First-principles data

* SrPo (Fm-3m): r²SCAN+D3(BJ)-ATM theoretical widest DOS gap near the Fermi level E_F 1.964 eV, theoretical E_gap (HOMO-LUMO) 1.964 eV
* Ca2SnTe3 (P-3m1), (11-20) surface, 11.1 Å film: HSE06 hybrid DFT VBM depth below vacuum 4.4 eV
* Ga4NiPd3 (R3): DFT (PBEsol) near-Fermi-level density of states (DOS, window half-width ≈ 0.4 eV) 0.317 states/eV per atom
* BaW4O12 (Im-3m), Mo substituting for W, 1 in 8: r2SCAN meta-GGA near-Fermi-level density of states (DOS, window half-width ≈ 0.4 eV) 0.172 states/eV per atom